DFT results

Task: estimate the ωB97M-V/C-PCM//B3LYP-D4 result for Si–Ge bond cleavage in Si(GeH₃)(OH)₂-GeH₃ (SiGe cluster model) by two HF molecules in aqueous solution (3 extra explicit H2O, [preassociated etchant] = 1 M, associative mechanism) (remark: this method missed its lab check).
Answer: Gibbs energy ΔG of the post-reactive complex relative to the reactants at infinite separation (25 °C) -94.1 kJ mol⁻¹

Q: What does PBE0-D3(BJ)/SMD//B3LYP-D4 give for the splitting of the silicon model compound SiF₃-SiH₃ at the Si-Si bond by the OH⁻ anion in water (3 additional explicit H₂O, etchant at 1 mol L⁻¹, associative reaction path) (remark: this method missed its lab check)?
A: The Gibbs energy ΔG of the post-reactive complex relative to the reactants at infinite separation (25 °C) is -158.6 kJ mol⁻¹.

Q: What does PBE0-D3(BJ)/SMD//B3LYP-D4 give for the aqueous cleavage of the Hf-O bond of Hf(OH)3-OZr(OH)3 (a cluster model of doped or mixed HfO2) by HF with H3O⁺ (microsolvated by 3 additional H2O, c(preassociated etchant) = 1 mol/L, entering ligand first adds to the metal center) (remark: this method missed its lab check; includes the metal's uptake of water; the metal may hold too few waters; forms with a further bridge, which can be much lower, were left out)?
A: The Gibbs energy ΔG of the post-reactive complex relative to the reactants at infinite separation (25 °C) is -143.3 kJ mol⁻¹.

Task: estimate the ωB97M-V/SMD//B3LYP-D4 result for the scission by aqueous HF₂⁻ of the Hf–N bond in a Hf(OH)₃-NH₂ cluster modeling the oxidized surface of hafnium nitride (microsolvated by 3 extra waters, 1 mol/L etchant, metal binds the entering ligand first) (remark: this method missed its lab check; includes the metal's uptake of water; the metal may hold too few waters).
Answer: Gibbs energy ΔG of the post-reactive complex relative to the reactants at infinite separation (25 °C) -184.7 kJ mol⁻¹